{"compound": "C6H5NO2S3", "space_group": "P21/c, monoclinic", "method": "r²SCAN+rVV10", "hole mass (along a) [m_e]": 7.7, "hole mass (along b) [m_e]": 14}
{"compound": "Ba-Sr-Ca-Au compound BaSrCaAu2", "space_group": "C2/m, monoclinic", "method": "DFT-r2SCAN", "interband ε2 (3 eV)": 1.6, "interband ε2 (5 eV)": 4.2}
{"compound": "MoCl5", "space_group": "P-1", "method": "r²SCAN+U+rVV10", "field gradient Vzz (Mo) [×10²¹ V/m²]": 4.15, "field gradient's asymmetry (Mo)": 0.39, "quadrupole coupling size (Mo) [MHz]": 2.21, "highest NQR line (Mo) [MHz]": 0.644}
{"compound": "Sr3LaAl3TaO12", "space_group": "Amm2, orthorhombic", "method": "DFT-HSE06", "calculated gap of one spin [eV]": 4.62}
{"compound": "Rh-Pt-Cu compound RhPtCu3", "space_group": "C2/m, monoclinic", "method": "DFT-r2SCAN", "states at the Fermi level per eV per atom of its element (Rh 4d)": 1.56, "states at the Fermi level per eV per atom of its element (Pt 5d)": 0.57, "states at the Fermi level per eV per atom of its element (Cu 3d)": 0.16}
{"compound": "InTe2O5F", "space_group": "C2221", "method": "DFT-HSE06", "calculated band gap [eV]": 4.63}
{"compound": "C3H4N6O4", "space_group": "Pna21, orthorhombic", "method": "DFT-HSE06", "calculated least direct gap [eV]": 2.55, "calculated band gap with spin-orbit coupling [eV]": 2.37}
{"compound": "C20H14SSe", "space_group": "P-1, triclinic", "method": "r²SCAN+rVV10 shifted to the HSE06 gap", "onset of direct absorption at 1 per μm [eV]": 4.63, "calculated onset above band gap [eV]": 0.12, "onset of direct absorption at 10 per μm [eV]": 4.88, "direct absorption at 589 nm [per μm]": 0.00, "efficiency of an ideal solar cell 0.5 μm thick by direct absorption [%]": 0.0}
{"compound": "HfCr6Ge6", "space_group": "Amm2", "method": "DFT-r2SCAN", "elastic constant (C44) [GPa]": 88.6, "elastic constant (C55) [GPa]": 86.3, "elastic constant (C66) [GPa]": 87.6}
{"compound": "Sc-Rh-Al compound Sc4Rh3Al16", "space_group": "P4/mmm, tetragonal", "method": "DFT-r2SCAN", "mean Bader basin volume (Sc) [Å³]": 11.9, "mean Bader basin volume (Rh) [Å³]": 35.6, "mean Bader basin volume (Al) [Å³]": 14.8}
{"compound": "C10H16N4O5", "space_group": "C2/c, monoclinic", "method": "r²SCAN+rVV10", "electron density of states mass [m_e]": 15, "effective density of conduction states at 300 K [per cm³]": 1.4e+21, "distance to the next conduction band [eV]": 0.00, "hole mass [m_e]": 3.7, "hole density of states mass [m_e]": 7.5, "effective density of valence states at 300 K [per cm³]": 5.1e+20}
{"compound": "YCI", "space_group": "C2/m, monoclinic", "method": "r²SCAN+rVV10", "elastic constant (C46) [GPa]": -0.3}
{"compound": "La-Mg-Co compound LaMg3Co", "space_group": "P21/m, monoclinic", "method": "DFT-r2SCAN", "plasma frequency [eV]": 2.39, "rms Fermi velocity [×10⁵ m/s]": 3.18, "resistivity times mean free path [×10⁻¹⁶ Ω m²]": 29.5, "lowest plasma frequency [eV]": 1.84, "highest plasma frequency [eV]": 3.10, "resistivity times mean free path along best axis [×10⁻¹⁶ Ω m²]": 18.5}
{"compound": "GaAl5", "space_group": "P-3m1", "method": "DFT-r2SCAN", "interband ε2 (0.5 eV)": 217, "interband ε2 (0.75 eV)": 80, "interband ε2 (1 eV)": 34, "interband ε2 (1.25 eV)": 22, "interband ε2 (1.5 eV)": 31, "interband ε2 (2 eV)": 27}
{"compound": "Zr-Rh-Pd-Zn compound Zr3RhPd2Zn3", "space_group": "P-62m, hexagonal", "method": "DFT-r2SCAN", "interband ε2 (3 eV)": 17, "interband ε2 (5 eV)": 8.2}
{"compound": "Zr2AgZn", "space_group": "P4mm", "method": "DFT-r2SCAN", "interband ε2 (3 eV)": 14, "interband ε2 (5 eV)": 7.5}